[HSE06 + spin-orbit coupling] interface of Sn0.0625Ge0.9375 with zinc selenide on a (110) GaAs substrate: barrier height for holes going from Sn0.0625Ge0.9375 to ZnSe = 1.692 eV, computed Eg(Ge0.9375Sn0.0625) = 0.483 eV, computed Eg(ZnSe) = 2.318 eV